r2SCAN run on tetragonal Ga2Al2PAs3 (space group P-4m2, no. 115), -1% biaxial strain in the (001) plane finished: electron effective mass = 0.33 mₑ
LDA run on VSSe, two-dimensional structure finished: largest local spin magnetic moment μ_spin = 0.205 μ_B